Computed values

## a free-standing (001) film of 4 cation layers cut from monoclinic (P21/c) HfO2, in-plane lattice relaxed, with areas as cut, bare
HSE06 on r2SCAN+rVV10 geometries results
remark: not checked against measurements; the film left that phase as it relaxed, and what it became depends on the search; the k-mesh can miss a band edge
ionisation energy (mean of both faces): 9.29 eV
electron affinity (mean of both faces): 2.93 eV
calculated band gap (counting any surface states): 6.4 eV

## Pca2_1 ZrO$_2$ (001) slab in vacuum (6 cation layers), polar axis ∥ c, HCl coverage of 1 per 27 Å² cell on each face, face signs from as-cut P
r2SCAN+rVV10 results
remark: not checked against measurements; the film left that phase as it relaxed, and what it became depends on the search; sensitive to the arrangement of H; the k-mesh can miss a band edge
ionisation energy (polarization's positive face): 7.25 eV
ionisation energy (polarization's negative face): 7.51 eV
electron affinity (polarization's positive face): 3.29 eV
electron affinity (polarization's negative face): 3.55 eV
calculated band gap (counting any surface states): 4.0 eV

## freestanding Hf$_{0.5}$Zr$_{0.5}$O$_2$ membrane with (100) faces and 6 cation layers, derived from the antipolar orthorhombic Pbca polymorph, clean film at a biaxial strain of +1.5%, Hf planes alternating with Zr planes, indexed to a 10.0 × 5.2 × 5.1 Å bulk cell
HSE06 on r2SCAN+rVV10 geometries results
remark: not checked against measurements; the k-mesh can miss a band edge
ionisation energy (mean of both faces): 8.13 eV
electron affinity (mean of both faces): 2.99 eV
calculated band gap (counting any surface states): 5.1 eV